When Cd3S2Te (space group Cm) ((001) in-plane biaxial strain of +4.5%, no out-of-plane cell relaxation) is calculated with DFT-PBEsol, the CBM effective mass is 0.07 m_e. We ran DFT-PBEsol on Ga4Al4P5As3 (space group P3m1) (remark: doubtful) and found that its CBM effective mass is 0.19 m_e. We ran DFT-PBEsol on In3Ga3AsP5 (space group Pm) and found that its CBM effective mass is 0.08 m_e. When chalcopyrite CuAlSe2 (space group I-42d) (biaxially strained by +3% in the (100) plane) is calculated with DFT (LDA), the CBM effective mass is 0.11 m_e.